| Crystal | System | Functional | Remark | Result |
|---|---|---|---|---|
| amorphous SiO₂ surface with an OH density of 4.1 nm⁻² | reaction O-H* + Ru(EtCp)(NC4H4) → O-Ru(EtCp)* + pyrrole (Ru(EtCp)(NC4H4) = (ethylcyclopentadienyl)(pyrrolyl)ruthenium) at a full inhibitor layer of (dimethylamino)trimethylsilane (bound by SiMe3(NMe2) + H* → SiC3H9* + C2H7N; 2.8 per nm²), 1.45 nm² supercell | r2SCAN+rVV10 | one patch of a glass that a learned potential made; the slab has a lower form | length of the reacting H–N bond in the transition-state structure 1.25 Å; length of the reacting Ru–O bond in the transition-state structure 4.03 Å; TS O–H distance (reacting, shortest of 3) 0.97 Å; d(O–H)_TS, longest of 3 reacting pairs 2.50 Å; length of the reacting Ru–N bond in the transition-state structure 2.21 Å; TS Ru–C distance (reacting, shortest of 4) 2.17 Å |
| bare Cu(111) slab | reaction Ru(PhEt)(Et-chd) → Ru(Et-chd)* + PhEt* (Ru(PhEt)(Et-chd) = (1-ethyl-1,4-cyclohexadiene)(ethylbenzene)ruthenium) at a full inhibitor layer of acetylacetone (enol) (bound by Hacac → C5H7O2* + ½ H2; 2.7 per nm²), less one molecule per cell,, 1.48 nm² periodic slab, gas held at 10 Pa | transition-state theory on r2SCAN+rVV10 | not checked against measurements; from a constrained structure, not a true saddle; the inhibitors move aside, over an unknown barrier; with estimated vibrations | Arrhenius activation energy for reaction from the adsorbed state (250 °C) 0.32 eV; log10 of the prefactor of the reaction from the adsorbed state in s⁻¹ at 250 °C 14.0; log10 of the first-order rate constant for reaction of the adsorbed species, in s⁻¹, at 250 °C 11.0; log10(k_rev/s⁻¹) at 250 °C 10.5; log10 of the forward turnover frequency in s⁻¹ at 250 °C, neglecting the reverse reaction 4.1 |
| bare Mo(110) slab | tris(tert-butoxy)(hydroxy)silane adsorbed on a full inhibitor layer of (dimethylamino)trimethylsilane (bound by SiMe3(NMe2) → SiC5H14N* + ½ H2; 2.0 per nm²), less one molecule per cell,, 1.54 nm² periodic slab, gas held at 10 Pa | transition-state theory on rev-vdW-DF2//r2SCAN+rVV10 | not checked against measurements; with estimated vibrations | log₁₀ of the equilibrium fractional surface coverage of the undissociated molecule at 250 °C, reactions excluded -5.7 |
| bare W(110) slab | H2 adsorbed on a full inhibitor layer of trimethylamine (bound by NMe3 → C3H8N* + ½ H2; 3.4 per nm²), 1.48 nm² supercell | optB88-vdW//r2SCAN+rVV10 | r2SCAN+rVV10 missed its lab check on layers' densities and losses | molecular adsorption energy (negative if bound) -0.06 eV |
| NH₂/NH-terminated amorphous Si₃N₄ (4.3 NH₂/nm², 4.3 NH/nm²) | reaction N-H* + Ru(EtCp)2 → N-Ru(EtCp)* + EtCpH (Ru(EtCp)2 = bis(ethylcyclopentadienyl)ruthenium) at a full inhibitor layer of phenol (bound by phenol → C6H5O* + H*; 1.7 per nm²), less one molecule per cell,, 1.16 nm² periodic slab, gas held at 10 Pa | transition-state theory on ωB97M-V//r2SCAN+rVV10 | not checked against measurements; its edge-sharing tetrahedra may be unusually reactive; one patch of a glass that a learned potential made; the slab has a lower form; with estimated vibrations | EA (Arrhenius) for volatile product desorption at 250 °C 1.12 eV; log10 k_des (k_des in s⁻¹) for the gaseous product at 250 °C 7.6 |
| amorphous HfO₂ surface with an OH density of 6.7 nm⁻² | reaction O-H* + Hf(NMe2)4 → O-Hf(NMe2)3* + HNMe2 (Hf(NMe2)4 = tetrakis(dimethylamido)hafnium) at a full inhibitor layer of isopropanol (bound by iPrOH + OH* → C3H7O* + H2O; 5.0 per nm²), less one molecule per cell,, 1.19 nm² periodic slab, gas held at 10 Pa | transition-state theory on rev-vdW-DF2//r2SCAN+rVV10 | not checked against measurements; one patch of a glass that a learned potential made; with estimated vibrations | log10 of the net turnover frequency in s⁻¹ at 150 °C, neglecting competing reactions -29.9; log10 of the net turnover frequency in s⁻¹ at 250 °C, neglecting competing reactions -25.2; log10 of the net turnover frequency in s⁻¹ at 350 °C, neglecting competing reactions -22.0 |
| clean (100) surface of TiN | reaction RuCpEt(CO)2 → Ru(C5H5)Et(CO)* + CO* (RuCpEt(CO)2 = dicarbonyl(cyclopentadienyl)(ethyl)ruthenium) at a full inhibitor layer of bis(dimethylamino)dimethylsilane (bound by SiMe2(NMe2)2 → SiC4H12N* + C2H6N*; 1.1 per nm²), less one molecule per cell,, 1.78 nm² supercell | r2SCAN+rVV10 | not checked against measurements; other bonds change too | E(adsorbed products) − E(separated reactants) -1.08 eV |
| bare Ru(0001) | reaction Al(iBu)3 → C12H26Al* + H* (by C-H scission; Al(iBu)3 = triisobutylaluminium) at a full inhibitor layer of butanethiol (bound by BuSH → C4H9S* + ½ H2; 5.7 per nm²), 1.57 nm² cell, gas at 10 Pa | transition-state theory on optB88-vdW//r2SCAN+rVV10 | not checked against measurements; from a constrained structure, not a true saddle; the inhibitors move aside, over an unknown barrier; with estimated vibrations | Arrhenius activation energy for reaction from the adsorbed state (250 °C) 3.77 eV; log10 of the first-order rate constant for reaction of the adsorbed species, in s⁻¹, at 250 °C -23.4; log10 of the reactive sticking coefficient at 250 °C -34.4 |
| Si(100)-(2×1), with one H on each dimer atom, carrying the product of Ru(PhEt)(Et-chd) → Ru(PhEt)* + Et-chd | H2 adsorbed, 1.18 nm² periodic slab, gas held at 10 Pa | transition-state theory on ωB97M-V//r2SCAN+rVV10 | not checked against measurements; the precursor's own reaction is doubtful | log₁₀ of the equilibrium fractional surface coverage of the undissociated molecule at 250 °C, reactions excluded -7.0 |
| Co(0001), with a full layer of H in fcc hollows | reaction Mo(CO)6 → Mo(CO)5* + CO*, 0.84 nm² cell | r2SCAN+rVV10 | this method missed its lab check on barriers | Ea from the adsorbed state 1.15 eV; transition-state energy referenced to the reactants at infinite separation 0.69 eV |
| wurtzite CoO(0001) with 5.7 bridging OH per nm² (a model of cobalt's native oxide) | reaction MoO2Cl2 → MoO2Cl* + Cl* at a full inhibitor layer of acetylacetone (enol) (bound by Hacac + OH* → C5H7O2* + H2O; 2.8 per nm²), 1.40 nm² cell, gas at 10 Pa | transition-state theory on rev-vdW-DF2//r2SCAN+rVV10 | not checked against measurements; a lower path may exist; from a constrained structure, not a true saddle; its electronic state is in doubt; the top may be a constrained point on the way into the layer; this method nearly closes the oxide's gap; with estimated vibrations | log10 of the first-order rate constant for reaction of the adsorbed species, in s⁻¹, at 400 °C 0.0 |
| native oxide of molybdenum, modeled as amorphous MoO₃ with 4.1 OH per nm² | reaction [C2H5O]* + HfCl4 → Cl* + [C2H5O]HfCl3 at a full inhibitor layer of ethanol (bound by EtOH + OH* → C2H5O* + H2O; 3.4 per nm²), 1.46 nm² supercell | HSE06-D3(BJ)//r2SCAN+rVV10 | not checked against measurements; from a constrained structure, not a true saddle; one patch of a glass that a learned potential made | transition-state energy referenced to the reactants at infinite separation -0.65 eV; Ea from the adsorbed state 1.01 eV |